{"formula": "Li2YAlO4", "sg": "I-42m", "xc": "GW (G0W0 from PBEsol)", "theoretical band-gap energy [eV]": 7.14}
{"formula": "Cd3PbSn2S6", "sg": "Pm", "xc": "PBEsol", "K0 [GPa]": 54}
{"formula": "ZnTa2O6", "sg": "P42/mnm", "case": "-1.5% uniaxial strain along [001]", "xc": "r2SCAN", "strain energy Es [meV/atom]": 2.412, "applied uniaxial stress (σ > 0 for tension) [GPa]": -4.518}
{"formula": "Cs2PdTe2", "sg": "Immm", "xc": "MS1", "E_f [eV per atom]": -0.92}